At the r2SCAN+rVV10 level, a Cl atom (in Cl4Ta; bonded to Ta; one of 2 alike) of the adsorbed product of the step TaCl5 → TaCl4* + Cl* on clean Pt(111) (surface concentration Γ = 0.94 nm⁻²) (remark: the program warned about the relaxation's electronic state; the product may have lower forms) shows a bond length Cl-Ta of 2.31 Å and a height above the adsorbate-free surface's top heavy atom of 3.5 Å.